Calculated properties

- m-hafnium oxide, N–Zr complex (N_{O}–Zr_{Hf}), charge +2, spin 1/2, on the O site with 3 Hf at a mean 2.08 Å, about C1 symmetry, nucleus: O with 1 N at 1.38 Å, 2 Hf at 2.26 to 2.28 Å and 1 Zr at 2.28 Å, 1.38 Å from the atom with the most spin: r2SCAN on HSE06 geometries quadrupole coupling eQVzz/h of ¹⁷O -11.6 MHz, net spin on the atom (in its Voronoi cell) 0.121 electrons